Calculated properties

PtCu5 (C2/m), -0.5% uniaxial strain along [001]; r²SCAN; longest distance from Pt to its first shell of neighbours: 2.689 Å; mean transverse strain: 0.209 %
MoSeTe (P-6m2, hexagonal), +4.5% shear strain between [11-20] and [0001]; rVV10; mean distance to the nearest neighbour: 2.667 Å; shortest distance from Mo to its first shell of neighbours: 2.594 Å; longest distance from Mo to its first shell of neighbours: 2.746 Å
Pb₂SiSe₄ (P2₁/c, monoclinic), +2% uniaxial strain along [001]; r²SCAN; energy relative to the unstrained cell: 0.704 meV/atom; uniaxial stress, positive in tension: 0.395 GPa
rutile NbO₂ (P4₂/mnm, tetragonal); GGA-PBEsol; density of states within about 0.2 eV of the Fermi level: 0.509 states/eV per atom
stannite Cu2CdSiTe4 (I-42m), +1.6% uniaxial strain along [110]; GGA-PBEsol; energy relative to the unstrained cell: 1.107 meV/atom
HgZnS2 (P3m1); SevenNet-0 (machine-learned potential); shear modulus (Hill average): 18.48 GPa; Young's modulus (Hill average): 49.68 GPa; elastic constant C11: 76.35 GPa; elastic constant C12: 43.87 GPa; elastic constant C13: 35.25 GPa; elastic constant C33: 98.42 GPa
NiAs-type TiS; r²SCAN; density of states within about 0.2 eV of the Fermi level: 0.547 states/eV per atom
Y₂Mn₁₂GaGe₁₁ (P6mm, hexagonal); GGA-PBE; largest spin moment on one atom: 2.100 μB
Zr₄Mo₂BN (P-3m1, trigonal); GGA-PBEsol; computed band gap: 0.00 eV
In₄AsP₃ (P-43m, cubic); PBE+D3(BJ); formation energy: -0.21 eV per atom
NaLiBi₂O₆ (R3, rhombohedral); GGA-PBEsol; computed band gap: 0.71 eV
Al₃Ge (P6₃/mmc, hexagonal); GGA-PBEsol (remark: doubtful: it includes the strain energy of another functional's geometry); formation energy: 0.09 eV per atom